Simulation summary

compound  symmetry  system  method  remark  defect formation energy [eV]
La2Y3ScTe6  P-1  neutral La vacancy, 36-atom cell, from the pure elements  DFT (LDA)  doubtful: it includes the strain energy of another functional's geometry  1.5
ScTiNi4Ga2  No. 187  neutral V_Ni center (next to 3 Ga, 4 Ni, 3 Sc and 1 Ti), 32-atom simulation cell, with respect to the elemental phases  DFT-HSE06  doubtful: it includes the strain energy of another functional's geometry  1.3
AgSn2GeAs4  No. 121  neutral Ge_Sn center, 32-atom simulation cell, with respect to the elemental phases  DFT-PBEsol  -  0.2
α-BiSeO3Cl  -  neutral O_i center, 24-atom simulation cell, with respect to the elemental phases  r²SCAN+D3(BJ)-ATM  -  0.7